[HSE] pseudomorphic Al0.25Ga0.75As on GaAs(001), Al atom (bonded to 1 H at 1.70 Å and 4 As at 2.44 to 2.76 Å; bonded to the added H; 3.9 Å into the Al0.25Ga0.75As from the interface) at interstitial H (charge -1; 4.8 Å into the Al0.25Ga0.75As from the interface) in a stack (remark: one small model of the interface; the alloy is an ordered stand-in): ground-state intrinsic atomic orbital (IAO) charge on the aluminum atom = 0.29 e